Simulation summary

cubic Li2CdPb (Fm-3m, cubic), aluminum incorporated on the cadmium sublattice, 1 in 8 / DFT (PBEsol) (remark: doubtful: it includes the strain energy of another functional's geometry) / substitution energy 0.4 eV